DFT results

low-density a-InGaZnO$_{4}$ (ρ = 5.24 g/cm³), Ga atom (bonded to 4 O; 3.78 Å from the defect) at an O vacancy holding one H (charge -1; as H on metal; the missing O was bonded to 1 In and 2 Zn; nearest metals In at 1.7 Å, Zn at 1.8 Å, Zn at 1.9 Å, Zn at 2.5 Å and Zn at 3.2 Å) / r2SCAN meta-GGA (remark: not checked against measurements; a learned potential made the glass; metals trap two of the electrons, and in HSE06 such forms are almost never as stable as charge +1; without the cell's charged background, about 0.2 eV higher per unit of positive charge; with the core hole its sign may differ) / initial-state Ga 1s binding energy relative to the average for gallium in the defect-free film -0.25 eV / initial-state gallium 1s core-electron binding energy minus that of the same atom without the defect -0.04 eV